Simulation summary

Compound	Space group	Case	Functional	Remark	Result
V14PdIr	Pm-3m	-	optB88-vdW	doubtful: it includes the strain energy of another functional's geometry	mixing enthalpy with respect to Im-3m V<sub>7</sub>Ir and Im-3m V<sub>7</sub>Pd -2.767 meV/atom
Ta2Fe3Ga	P63/mmc	-	DFT-r2SCAN	-	average DOS within approximately ±0.4 eV of the Fermi level 0.669 states/eV per atom; spin polarization near E<sub>F</sub> 47.00 %; maximum atom-resolved spin moment 2.083 μB
trigonal PbZnSeTe	P3m1, #156	nanosheet, thickness of 3 layers	DFT (LDA)	doubtful	VBM depth below vacuum 5.3 eV
Zn4Hg4SeSTe6	Cm	-	BEEF-vdW	-	computed bandgap energy 0.0 eV